DFT results

crystal, space group, case, functional, calculated bandgap energy [eV]
cesium manganese bismuth chloride CsMnBiCl6, P312, -, AM05, 2.49
ordered Mg2.5Zn0.5Ga2, P4/mmm, "(1 1 0) surface plane, 9.3 Å thick film", HSE, 0.00
scandium ruthenium cobalt carbide ScRuCo2C, P4/mmm, -, PBEsol+DMFT, 0.00
RbSbTe2, R3m, -, HSE, 1.09
niobium vanadium germanide Nb4VGe3, I4/mcm, -, HSE12s, 0.00
calcium vanadium nitride Ca3VN3, Cmcm, "(0 0 1) surface plane, 5.0 Å thick film", HSE, 1.57
Rb2PtAs2, Cmcm, -, HISS, 1.64
Mg-Y-Sc-Al compound MgYScAl, F-43m, "(1 1 0) surface plane, 5.0 Å thick film", r²SCAN, 0.00
ordered SnS0.5Se1.5, P2/m, "two-dimensional crystal, 1-layer slab", HSE, 1.57
strontium tin sulfide SrSnS3, R-3, "(11-20) surface plane, 10.2 Å thick film", HSE, 2.04
Zr4Mn, I4/m, -, GGA-PBEsol, 0.00
calcium copper oxide Ca2Cu3O5, Cmmm, -, HISS, 0.00